Calculated properties

[PBEsol+D3] In₂Ga₂BAs₅ (space group Imm2), Imm2 ordering, 20% unlike pairs (remark: doubtful: it includes the strain energy of another functional's geometry): energy relative to the I-4m2 order = -1.496 meV/atom